Simulation summary

With harmonic transition-state theory on rev-vdW-DF2, we obtain for the reaction AlCpI2* → AlI2* + (Cp)* on Al-terminated D023-ZrAl3(110) (remark: this method missed its lab check on barriers) a log10 of the forward rate constant in s⁻¹ (200 °C) of 8.5, a log10 of the forward rate constant in s⁻¹ (300 °C) of 9.2, a log10 of the forward rate constant in s⁻¹ (400 °C) of 9.7, a log10 of the backward rate constant in s⁻¹ (300 °C, per site at unit coverages) of 7.8 and a log10 of the reaction probability per collision from the gas (300 °C) of 0.0. With harmonic transition-state theory on r2SCAN+rVV10//rev-vdW-DF2, we obtain for the reaction Hf(cyclo[CCHCHCHCH])Cl3* → HfCl3* + cyclo[CCHCHCHCH]* on Si-terminated HfSi(210) (axes b < c < a) (remark: the same calculation in rev-vdW-DF2 missed its lab check on barriers; an adsorbate's ring lies on the surface, and has nearly left its metal; the saddle has no imaginary mode on a rigid slab) a log10 of the forward rate constant in s⁻¹ (200 °C) of 9.1, a log10 of the forward rate constant in s⁻¹ (300 °C) of 9.7 and a log10 of the forward rate constant in s⁻¹ (400 °C) of 10.2. Calculations on the reaction CH3CH2CH3* → CH3CH2CH2* + H* on Ir(100) with harmonic transition-state theory on RPBE//rev-vdW-DF2 (remark: the reactant is unbound in this method, so this means little) yield a log10 of the forward rate constant in s⁻¹ (200 °C) of 6.7, a log10 of the forward rate constant in s⁻¹ (300 °C) of 7.6 and a log10 of the forward rate constant in s⁻¹ (400 °C) of 8.3. With harmonic transition-state theory on rev-vdW-DF2, we obtain for the reaction SiCl4* → SiCl3* + Cl* on Si-terminated Mo3Si(110) precovered with 8.9 O per nm² (1.35 nm² cell) (remark: this method missed its lab check on clean surfaces' barriers; the layer has a lower arrangement that the search missed; the layer rearranges into a higher form than its reference, and a lower one may exist) a log10 of the forward rate constant in s⁻¹ (200 °C) of -1.1, a log10 of the forward rate constant in s⁻¹ (300 °C) of 1.2, a log10 of the forward rate constant in s⁻¹ (400 °C) of 2.9 and a log10 of the reaction probability per collision from the gas (300 °C, if the layer doesn't block it) of -10.8. Calculations on the reaction Al(C2H5)Cl2* → Al(C2H5)Cl* + Cl* on Al/Cu-terminated η2-CuAl(001) (axes b < c < a) with harmonic transition-state theory on RPBE//rev-vdW-DF2 yield a log10 of the forward rate constant in s⁻¹ (200 °C) of 7.8, a log10 of the forward rate constant in s⁻¹ (300 °C) of 8.8, a log10 of the forward rate constant in s⁻¹ (400 °C) of 9.5, a log10 of the backward rate constant in s⁻¹ (300 °C, per site at unit coverages) of 9.5 and a log10 of the reaction probability per collision from the gas (300 °C) of 0.0. Calculations on HCOOH(ads) → COOH(ads) + H(ads) on chd-precovered (1.2 nm⁻²) Ru(101̄5) (1.69 nm² cell, chd: 1,3-cyclohexadiene) with harmonic transition-state theory on r2SCAN+rVV10//rev-vdW-DF2 (remark: the same calculation in rev-vdW-DF2 missed its lab check on clean surfaces' barriers; the saddle is mainly another motion than the bond's breaking) yield a log10 of the forward rate constant in s⁻¹ (200 °C) of 11.4, a log10 of the forward rate constant in s⁻¹ (300 °C) of 11.7, a log10 of the forward rate constant in s⁻¹ (400 °C) of 11.9 and a log10 of the backward rate constant in s⁻¹ (300 °C, per site at unit coverages) of 4.5. With harmonic transition-state theory on optB88-vdW//rev-vdW-DF2, we obtain for the reaction MoO2(acac)2* + O* → MoO2(CH3C(O)CHC(CH2)O)(acac)* + OH* on Mo(111) (acac: acetylacetonate) (remark: the same calculation in rev-vdW-DF2 missed its lab check on barriers) a log10 of the forward rate constant in s⁻¹ (200 °C, per site at unit coverages) of 4.9, a log10 of the forward rate constant in s⁻¹ (300 °C, per site at unit coverages) of 6.3, a log10 of the forward rate constant in s⁻¹ (400 °C, per site at unit coverages) of 7.2 and a log10 of the backward rate constant in s⁻¹ (300 °C, per site at unit coverages) of 2.5. With harmonic transition-state theory on r2SCAN+rVV10//rev-vdW-DF2, we obtain for SiHCl₃(ads) → SiHCl₂(ads) + Cl(ads) on CoSi₂(111) (Si termination, Si precoverage 16.1 nm⁻²) (1.12 nm² cell) (remark: the same calculation in rev-vdW-DF2 missed its lab check on clean surfaces' barriers) a log10 of the forward rate constant in s⁻¹ (200 °C) of 4.4, a log10 of the forward rate constant in s⁻¹ (300 °C) of 5.8, a log10 of the forward rate constant in s⁻¹ (400 °C) of 6.8, a log10 of the backward rate constant in s⁻¹ (300 °C, per site at unit coverages) of -2.8 and a log10 of the reaction probability per collision from the gas (300 °C) of -7.2. Calculations on cyclo[CH(SiH₃)CHCHCHCH]* ⟶ cyclo[CH(SiH₂)CHCHCHCH]* + H* on Mo₅Si₃(110) with Si termination with harmonic transition-state theory on optB88-vdW//rev-vdW-DF2 (remark: the same calculation in rev-vdW-DF2 missed its lab check on barriers; it probably has a faster way to split; no saddle was found on the path) yield a log10 of the forward rate constant in s⁻¹ (200 °C) of 11.6, a log10 of the forward rate constant in s⁻¹ (300 °C) of 12.0, a log10 of the forward rate constant in s⁻¹ (400 °C) of 12.2, a log10 of the backward rate constant in s⁻¹ (300 °C, per site at unit coverages) of 4.2 and a log10 of the reaction probability per collision from the gas (300 °C) of 0.0. Calculations on the ligand-loss step Ti(cyclo[CCHCHCHCHCH])(ad) → cyclo[CCHCHCHCHCH](ad) + Ti(ad) on the Si/Ti-terminated (0001) facet of Ti₅Si₃ with harmonic transition-state theory on rev-vdW-DF2 (remark: this method missed its lab check on barriers; the program warned about an electronic state; no saddle, and the path may rise further) yield a log10 of the forward rate constant in s⁻¹ (200 °C) of 2.5, a log10 of the forward rate constant in s⁻¹ (300 °C) of 4.4, a log10 of the forward rate constant in s⁻¹ (400 °C) of 5.8 and a log10 of the backward rate constant in s⁻¹ (300 °C, per site at unit coverages) of 7.7. Calculations on SiFI₂(ads) → SiI₂(ads) + F(ads) on clean Si-terminated ZrSi₂(021), axes c < a < b with harmonic transition-state theory on rev-vdW-DF2 (remark: this method missed its lab check on barriers) yield a log10 of the forward rate constant in s⁻¹ (200 °C) of 4.8, a log10 of the forward rate constant in s⁻¹ (300 °C) of 6.1, a log10 of the forward rate constant in s⁻¹ (400 °C) of 7.1 and a log10 of the backward rate constant in s⁻¹ (300 °C, per site at unit coverages) of 3.6. With harmonic transition-state theory on r2SCAN+rVV10//rev-vdW-DF2, we obtain for the reaction Rh(MeCp)* + O* → Rh* + cyclo[C(CH3)(O)CHCHCHCH]* on Rh(211) (remark: the same calculation in rev-vdW-DF2 missed its lab check on barriers; an adsorbate's ring lies on the surface, and has nearly left its metal; the saddle is only one stage's, and another may be higher; a much lower path may exist; DFT didn't follow the whole path; the slab's lower magnetic state isn't used) a log10 of the forward rate constant in s⁻¹ (200 °C, per site at unit coverages) of -10.9, a log10 of the forward rate constant in s⁻¹ (300 °C, per site at unit coverages) of -6.7 and a log10 of the forward rate constant in s⁻¹ (400 °C, per site at unit coverages) of -3.8. Calculations on the reaction Ni(EtCp)* + H* → Ni* + EtCpH* on Ni/Si-terminated NiSi(010) (axes b < a < c) (EtCpH: 1-ethylcyclopentadiene) with harmonic transition-state theory on rev-vdW-DF2 (remark: this method missed its lab check on barriers; the surface itself rearranges; only an estimate, as no saddle converged) yield a log10 of the forward rate constant in s⁻¹ (200 °C, per site at unit coverages) of -9.1, a log10 of the forward rate constant in s⁻¹ (300 °C, per site at unit coverages) of -5.1, a log10 of the forward rate constant in s⁻¹ (400 °C, per site at unit coverages) of -2.2 and a log10 of the backward rate constant in s⁻¹ (300 °C, per site at unit coverages) of -6.4. With harmonic transition-state theory on r2SCAN+rVV10//rev-vdW-DF2, we obtain for the reaction Hf(HCl)(NH)Cl2* → Hf(NH)Cl2* + HCl* on Hf/N-terminated HfN(100) (remark: the same calculation in rev-vdW-DF2 missed its lab check on barriers; freeing the products takes more than this barrier; a reactant or product has no intact minimum; further bonds break past the saddle) a log10 of the forward rate constant in s⁻¹ (200 °C) of 10.9, a log10 of the forward rate constant in s⁻¹ (300 °C) of 11.2 and a log10 of the forward rate constant in s⁻¹ (400 °C) of 11.4. With harmonic transition-state theory on r2SCAN+rVV10//rev-vdW-DF2, we obtain for SiH₂Cl₂* scission to SiH₂Cl* + Cl* on Si-terminated RhSi (011) (MnP structure type, axis convention b < a < c) precovered by 10.1 F nm⁻² (1.58 nm² cell) (remark: the same calculation in rev-vdW-DF2 missed its lab check on clean surfaces' barriers; the surface itself rearranges; the layer rearranges into a lower form than its reference; the layer has a lower arrangement that the search missed; counts from the reactant's rearranged layer; the top may be too high, as its layer is in a higher form than the reactant's; may include a further rebuilding of the surface; only an estimate, as no saddle converged) a log10 of the forward rate constant in s⁻¹ (200 °C) of 10.2, a log10 of the forward rate constant in s⁻¹ (300 °C) of 10.5 and a log10 of the forward rate constant in s⁻¹ (400 °C) of 10.8. Calculations on the reaction HF* → F* + H* on Pt(111) with harmonic transition-state theory on r2SCAN+rVV10//rev-vdW-DF2 (remark: the same calculation in rev-vdW-DF2 missed its lab check on barriers) yield a log10 of the forward rate constant in s⁻¹ (200 °C) of 4.3, a log10 of the forward rate constant in s⁻¹ (300 °C) of 5.4, a log10 of the forward rate constant in s⁻¹ (400 °C) of 6.1, a log10 of the backward rate constant in s⁻¹ (300 °C, per site at unit coverages) of 9.3 and a log10 of the reaction probability per collision from the gas (300 °C) of -5.6.